formula, symmetry, system, theory, remark, result
TiMo3N4, P63/mmc, "C substituting for N (next to 6 Mo), 12.5% C", GGA-PBEsol, -, electronic density of states near the Fermi level (within about 0.4 eV) 0.404 states/eV per atom
Cu3AsSe4, I-42m, -, HSEsol, "doubtful: the average over energy may be far from the value at the Fermi level itself, and can even change the other way", electronic density of states near the Fermi level (within about 0.4 eV) 0.045 states/eV per atom
Pt7NiSi8, Pm, -, vdW-DF-C09, -, electronic density of states near the Fermi level (within about 0.4 eV) 0.263 states/eV per atom
PtTi3O, "I4/mcm, tetragonal", -, BLYP, -, electronic density of states near the Fermi level (within about 0.4 eV) 0.989 states/eV per atom
Ti3CN2, "P21/m, monoclinic", "Cl replacing C (Cl_C), site fraction 1/4", r2SCAN+D3(BJ)-ATM+SOC, -, electronic density of states near the Fermi level (within about 0.4 eV) 0.366 states/eV per atom
G-phase Al16Co7Ti6, -, -, r²SCAN, -, electronic density of states near the Fermi level (within about 0.4 eV) 0.717 states/eV per atom
MoTaC2, "P2, monoclinic", -, optB88-vdW, -, electronic density of states near the Fermi level (within about 0.4 eV) 0.596 states/eV per atom
MoAl5, P6322, "Pd substituting for Al (site 3 of 3), 1 in 40", MS1, -, electronic density of states near the Fermi level (within about 0.4 eV) 0.235 states/eV per atom
Al3Co3Ti2, "P4mm, tetragonal", "neutral Al vacancy (V_Al) (12-fold site), periodic cell with 32 atoms", GGA-PBEsol, -, electronic density of states near the Fermi level (within about 0.4 eV) 0.699 states/eV per atom
GaZnPdRu, "F-43m, cubic", -, r²SCAN, -, electronic density of states near the Fermi level (within about 0.4 eV) 0.340 states/eV per atom
InRh4NbMg2, "P4/mmm, tetragonal", "Al replacing In (Al_In), site fraction 1/4", SG4, -, electronic density of states near the Fermi level (within about 0.4 eV) 0.329 states/eV per atom
Au4Ni3La2, "Fmmm, orthorhombic", -, r²SCAN, -, electronic density of states near the Fermi level (within about 0.4 eV) 0.528 states/eV per atom
Sn6CuAu2Ni3, "P-31m, trigonal", -, r²SCAN, -, electronic density of states near the Fermi level (within about 0.4 eV) 0.410 states/eV per atom
Al3Ga4MgBa2, "P-4m2, tetragonal", "neutral Mg antisite on the Ba site (Mg_Ba), periodic cell with 30 atoms", r²SCAN, -, electronic density of states near the Fermi level (within about 0.4 eV) 0.311 states/eV per atom
Ni4Co3Fe8Mn, "P4mm, tetragonal", "Ge replacing Ni (Ge_Ni) (site 4 of 4), 12.5% Ge doping", BEEF-vdW, doubtful, electronic density of states near the Fermi level (within about 0.4 eV) 1.067 states/eV per atom; near-E_F spin polarization -21.88 %; total spin magnetic moment of the cell 45.39 μ_B; largest local magnetic moment (spin contribution) 2.596 μ_B
WTaS3Se, -, "neutral W vacancy (V_W) in a sheet, periodic cell with 36 atoms", HSE, -, electronic density of states near the Fermi level (within about 0.4 eV) 0.282 states/eV per atom
VTaSi2As2, "P4mm, tetragonal", "Cr replacing vanadium (Cr_V), site fraction 1/4", r²SCAN, -, electronic density of states near the Fermi level (within about 0.4 eV) 0.273 states/eV per atom; near-E_F spin polarization 10.83 %; total spin magnetic moment of the cell 1.375 μ_B; largest local magnetic moment (spin contribution) 1.672 μ_B
Sn3In, "I4/mmm, tetragonal", -, HSE03, -, electronic density of states near the Fermi level (within about 0.4 eV) 0.486 states/eV per atom
SnPdTe4, "P21/c, monoclinic", -, HSE, -, electronic density of states near the Fermi level (within about 0.4 eV) 0.431 states/eV per atom
Zn2Pd5Si, "Pbam, orthorhombic", -, GGA-PBEsol, -, electronic density of states near the Fermi level (within about 0.4 eV) 0.276 states/eV per atom
AlNi4U, "F-43m, cubic", "In replacing Al (In_Al), site fraction 1/4", MS1, "doubtful: the run may have ended in a false, metastable or unconverged electronic or spin state", electronic density of states near the Fermi level (within about 0.4 eV) 1.624 states/eV per atom
PtTiS4, "I41md, tetragonal", -, r²SCAN, -, electronic density of states near the Fermi level (within about 0.4 eV) 0.450 states/eV per atom
Ca2Ni4Al3Ga, C222, -, GGA-PBEsol, -, electronic density of states near the Fermi level (within about 0.4 eV) 0.570 states/eV per atom; ΔE_mix vs. I4/mmm CaNi2Ga2 and I4/mmm CaNi2Al2 0.028 meV per atom
IrTiSi, "P31m, trigonal", "neutral Si vacancy (V_Si) (next to 6 Ir and 3 Ti), periodic cell with 27 atoms", BEEF-vdW, "doubtful: the average over energy may be far from the value at the Fermi level itself, and can even change the other way", electronic density of states near the Fermi level (within about 0.4 eV) 0.658 states/eV per atom